At the r2SCAN+D3(BJ) level, CSe2 (Pbcn) shows an atomic volume of 29.7 Å3/atom.